Simulation summary

r2SCAN+rVV10 gives Al2Se3 in Cc, monoclinic a volumetric mass density of 3.89 g/cc, a formation energy with respect to competing phases of 5 meV per atom and a cohesive energy per atom of 4.11 eV atom⁻¹. When it is measured, the density is 3.91 g/cm³ (monoclinic). When Al2Se3 (phase not stated) is measured, the cohesive energy is 3.93 eV per atom (heats of formation). r2SCAN gives CuZn2InSe4 in I-42m a calculated E_g of 0.71 eV. r2SCAN gives Lu2Hf2O7 in P-1, triclinic (ISPIN = 1) a volumetric mass density of 9.99 g/cc and a cohesive energy per atom of 7.57 eV atom⁻¹. In the lab, Lu2Hf2O7 (defect-fluorite, Fm-3m) shows a density of 9.95 g/cm³. r2SCAN predicts that LuPdAl in Pnma has a volume per atom of 18.8 Å³/atom. HSE06 gives BaCu2SnS4 in Ama2 a calculated E_g^dir of 1.99 eV. As measured, BaCu2SnS4 (P31) has a band gap of 1.95 eV. r2SCAN predicts that Hg3(AsO4)Br in P2_13, cubic has a volumetric mass density of 8.79 g/cc, a formation energy with respect to competing phases of -4 meV per atom and a cohesive energy per atom of 2.70 eV atom⁻¹. HSE06 gives Cd3AsI3 in Pm, monoclinic a calculated E_g of 1.79 eV. r2SCAN gives KLaTcO4 in C2/m, monoclinic a volume per atom of 14.1 Å³/atom. PBE predicts that Y5Ni2Te2 in Cmcm, orthorhombic has a volumetric mass density of 6.01 g/cc, a formation energy with respect to competing phases of -15 meV per atom, a cohesive energy per atom of 4.75 eV atom⁻¹ and a DOS at E_F of 0.93 per eV per atom. DD-r2SCANH with spin-orbit coupling gives Ca3PbHfO6 in R-3c, rhombohedral a calculated E_g of 3.95 eV. r2SCAN gives ThIF3 in P-6m2, hexagonal a magnetic moment of 0.00 μ_B/atom. r2SCAN predicts that La2Co17 in R-3m, rhombohedral has a magnetic moment of 1.51 μ_B/atom. HSE06 gives Lu4B2O9 in P1 a calculated E_g of 6.15 eV. HSE06 gives YbLu2O4 in Fd-3m, cubic a calculated E_g of 1.82 eV. r2SCAN+U predicts that Li2MnV3O8 in R3, rhombohedral has a volumetric mass density of 4.01 g/cc and a formation energy with respect to competing phases of 42 meV per atom. DD-r2SCANH with spin-orbit coupling gives Na3Au2O4F in C2/m, monoclinic a DD-r²SCANH E_g(min. direct) − E_g(fundamental) of 0.38 eV. HSE06 predicts that LuPtI in R-3m, rhombohedral has a calculated E_g of 0.65 eV. r2SCAN gives NaLu5C2O4 in C2/m, monoclinic a volumetric mass density of 10.01 g/cc, a formation energy with respect to competing phases of 42 meV per atom and a cohesive energy per atom of 6.45 eV atom⁻¹. r2SCAN+rVV10 gives LiCuO2 in C2/m a volume per atom of 9.1 Å³/atom. r2SCAN+U predicts that LiZnFeF6 in P-42_1m, tetragonal has a largest atom-resolved magnetic moment of 4.03 μB, a saturation magnetisation μ_0M_s of 0.00 T and a ferromagnetic stabilization energy relative to the lowest competing magnetic order of -57 meV per magnetic atom. PBE predicts that Zr3Ti2Si3 in P6_3/mcm, hexagonal has a volume per atom of 17.6 Å³/atom. PBE predicts that RbSc(SO4)2 in P-3, trigonal has a volume per atom of 16.3 Å³/atom. r2SCAN predicts that AgCo2SeCl3 in R-3m has a volumetric mass density of 4.55 g/cc, a formation energy with respect to competing phases of 118 meV per atom and a cohesive energy per atom of 3.29 eV atom⁻¹. r2SCAN predicts that Pb2GeSiO6 in P2_1/m, monoclinic has a volumetric mass density of 6.44 g/cc and a cohesive energy per atom of 5.09 eV atom⁻¹.